Calculated properties

TASK predicts that Cu-on-Ga substitutional defect near the amorphous SiO2/amorphous InGaZnO4 heterointerface (2.8 Å into the a-InGaZnO4 from interface 1) (remark: one site in one model; a metastable level in HSE06; the glass itself may hold the carrier; involves a charge at which the stack's own anions bond to each other) has an E_t − E_v (+1/0), a-InGaZnO4 of 0.06 eV.
HISS predicts that N-on-O substitutional defect near the amorphous Al2O3/amorphous InGaZnO4 heterointerface (3-coordinated site (all Al) in amorphous Al2O3, 5.2 Å away from interface 2) (remark: one site in one model; the same calculation in HSE06 missed its lab check) has an E_t − E_v (0/-1), a-InGaZnO4 of 3.30 eV.
HSE predicts that O-deficient site (V_O) with added Cl close to the a-HfO2/a-InGaZnO4 interface (5.7 Å into the a-HfO2 from interface 1) (remark: one site in one model; a metastable level; the defect moves or rebonds away from this site; includes a wider rearrangement of the stack; this method missed its lab check) has an E_t − E_v (+2/+1), a-InGaZnO4 of 1.26 eV.